DFT results

- wurtzite AlN in P6_3mc, pair made of Si incorporated on the Al sublattice and Be incorporated on the Al sublattice, charge +1, spin 1/2, about Cs symmetry, nucleus: Be with 3 N at 1.70 to 1.78 Å, part of the defect, 2.59 Å from the atom with the most spin: hybrid DFT (HSE06) Np↑ − Np↓ in the atom's PAW sphere -0.001 electrons